Calculated properties

| crystal | symmetry | case | functional | remark | a_iso(¹⁷O) [MHz] | axial component of the ¹⁷O hyperfine tensor, (A∥ − A_iso)/2 [MHz] | eQV_zz/h at the ¹⁷O nucleus [MHz] | ∫(ρ↑ − ρ↓) dV over the atom's Voronoi cell [electrons] |
|---|---|---|---|---|---|---|---|---|
| α-quartz SiO2 | P3221 | P on Si's site next to interstitial H, charge +1, spin 1/2, about C1 symmetry, nucleus: O with 1 P at 1.55 Å and 1 Si at 1.68 Å, 1.55 Å from the atom with the most spin | PBEsol on HSE06 geometries | this charge is never the stable one | -21.0 | -19.5 | -6.17 | 0.108 |
| monoclinic indium gallium zinc oxide | #10 | lithium–vacancy complex (Li_Zn–v_O), Ga and Zn ordered in rows, charge 0, spin 1/2, on the O site with 3 In and 1 Zn at a mean 2.12 Å, about Cs symmetry, nucleus: O with 1 Zn at 2.03 Å and 3 In at 2.13 to 2.19 Å, 3.94 Å from the atom with the most spin | PBEsol on HSE06 geometries | this charge is never the stable one | -70.0 | -9.03 | 1.43 | 0.067 |